Within r²SCAN+rVV10, the (101) surface of tetragonal HgBeTe2 (I-42d) (half a layer of Hg termination above Te, from the bulk band edges) is found to have a valence band maximum below the vacuum level of 5.29 eV.
The (001) surface of BaAu2Se2 (I41/amd) (ending in Se over half a plane of Ba and 2 Au, from the bulk band edges) was studied in r²SCAN+rVV10, where its conduction band minimum below the vacuum level equals 3.10 eV.